Simulation summary

monoclinic LiNa₇S₄ (space group Pm, monoclinic) was studied in PBEsol, where its incompressibility equals 32 GPa.
Within rVV10, triclinic Al₄S₄IClBr₂ (space group P1, triclinic) (remark: doubtful) is found to have a me* of 0.52 m0.
Within AM05+U, ScIr2Ga2 (space group I4/mmm) is found to have a volume of 16.7 Å³/atom.
Within PBEsol, cassiterite (SnO₂) ((110) biaxial strain, ε = -1%) is found to have an energy relative to the unstrained structure of 4.306 meV atom⁻¹ and a mean in-plane stress (negative in compression) of -5.371 GPa.
Within PBEsol, tetragonal VCu₂MgTe₄ (space group I4̄2m, tetragonal) is found to have a near-Fermi-level density of states (DOS, window half-width ≈ 0.2 eV) of 0.429 states/eV per atom, a spin polarization near EF of 99.07 % and a largest on-site spin moment of 1.282 μ_B.
orthorhombic PSF₃ (space group Pmn2₁, orthorhombic) (pressurized to 1.5 GPa) was studied in optPBE-vdW, where its theoretical E_gap equals 4.23 eV.
Within r2SCAN+SOC, rhombohedral Al₂B₃P₄As (space group R3m, rhombohedral) is found to have a formation enthalpy of -0.28 eV atom⁻¹.
Sc3FeO (space group Pm-3m) was studied in r2SCAN+rVV10, where its magnetic moment per atom equals 0.23 μB per atom.
Within HSE06, tetragonal K₃O₄F (space group I4/mmm, tetragonal) is found to have a near-Fermi-level density of states (DOS, window half-width ≈ 0.2 eV) of 0.911 states/eV per atom.
rhombohedral Mg₂SSe (space group R3̄m, rhombohedral) (pressurized to 10 GPa) was studied in PBEsol, where its theoretical E_gap equals 2.10 eV.
monoclinic WMoSc₂Mg₂O₈ (space group C2/m, monoclinic) (-1.5% uniaxial deformation along [010]) was studied in PBEsol (remark: not the ground state), where its largest on-site spin moment equals 0.986 μ_B, its energy relative to the unstrained structure equals 1.727 meV atom⁻¹ and its uniaxial stress (tension positive) equals -3.248 GPa.
tetragonal ZnRb₂Cl₄ (space group I4/mmm, tetragonal) was studied in vdW-DF-cx, where its incompressibility equals 27 GPa.
rhombohedral ZnCo₄Ti₃ (space group R3̄m, rhombohedral) was studied in r2SCAN, where its volume equals 12.7 Å³/atom.
Within PBEsol, cubic FeMoCr₂ (space group Fm3̄m, cubic) (remark: not the ground state) is found to have a near-Fermi-level density of states (DOS, window half-width ≈ 0.2 eV) of 1.219 states/eV per atom, a spin polarization near EF of 51.17 %, a Hill shear modulus of 105.3 GPa, a Young's modulus E in the Hill approximation of 276.6 GPa, an elastic constant C11 of 363.6 GPa and an elastic constant C12 of 188.9 GPa.
monoclinic CuMg₂N₂ (space group C2/m, monoclinic) was studied in r2SCAN, where its volume equals 12.6 Å³/atom.
AlBN2 (space group Pmn21) (+1% biaxial strain in the (100) plane) was studied in HSE06, where its theoretical E_gap equals 5.53 eV.
ScZrS (space group P4/nmm) was studied in SevenNet-0 (machine-learned potential), where its Hill shear modulus equals 28.79 GPa, its Young's modulus E in the Hill approximation equals 78.43 GPa, its elastic constant C11 equals 121.1 GPa, its elastic constant C12 equals 82.70 GPa, its elastic constant C13 equals 69.75 GPa and its elastic constant C33 equals 172.4 GPa.
Within DD-RSH-CAM, monoclinic AgYSr₂Te₄ (space group P2/m, monoclinic) is found to have a theoretical minimum direct band gap of 1.732 eV.
tetragonal Cu₃NiY₄ (space group P4/mmm, tetragonal) was studied in PBEsol (remark: without LO-TO splitting), where its highest Γ-point phonon frequency equals 179 cm^-1.
tetragonal GaRu₂SrAs (space group I4mm, tetragonal) was studied in HSE06, where its near-Fermi-level density of states (DOS, window half-width ≈ 0.4 eV) equals 0.160 states/eV per atom.
ZrNi3Si2 (space group P6/mmm) was studied in HSE06 (remark: doubtful), where its incompressibility equals 192 GPa.
Within PET-OMat-S (machine-learned potential), rhombohedral AuSiAs (space group R3m, rhombohedral) is found to have an elastic constant C44 of 11.52 GPa and a Poisson's ratio (Voigt–Reuss–Hill average) of 0.302.
Al4P2AsSb (space group P-42m) was studied in PET-OMAD-S (machine-learned potential), where its volume equals 23.0 Å³/atom.
rhombohedral Al₂NP (space group R3m, rhombohedral) was studied in r2SCAN, where its formation enthalpy equals -0.81 eV atom⁻¹.
Within PBEsol, Sc2Ti2O7 (space group C2/m) is found to have a theoretical minimum direct band gap of 3.849 eV.
monoclinic Sc₆As₃Te₂Se (space group C2/m, monoclinic) was studied in PET-MAD-S 1.6 (machine-learned potential), where its transverse sound velocity vt of the polycrystalline aggregate equals 3.030 km/s and its elastic Debye temperature θD equals 356.2 K.
Within rVV10, monoclinic SnZrHf₂Se₄S₄ (space group C2/m, monoclinic) is found to have an incompressibility of 36 GPa.
Within r2SCAN, monoclinic In₂Al₂PAsSb₂ (space group Cm, monoclinic) (-1% uniaxial deformation along [100]) (remark: without LO-TO splitting) is found to have a highest Γ-point phonon frequency of 357 cm^-1.
tetragonal Ag₅YSb (space group P4/mmm, tetragonal) was studied in SevenNet-0 (machine-learned potential) (remark: doubtful: it relaxed to a cell whose proportions differ from the given one's by over 8%), where its elastic constant C44 equals 15.49 GPa and its Poisson's ratio (Voigt–Reuss–Hill average) equals 0.416.
tetragonal Ag₂BeSiS₄ (space group I4̄2m, tetragonal) was studied in BEEF-vdW, where its volume equals 19.8 Å³/atom.
Within r2SCAN, HfNb5Pd2 (space group Immm) (-1% biaxial strain in the (100) plane) is found to have a volume of 17.5 Å³/atom.
Within r2SCAN, hexagonal MoZrN₂ (space group P6̄, hexagonal) (remark: doubtful) is found to have an intrinsic resistivity at 300 K of 47.0 uOhm cm.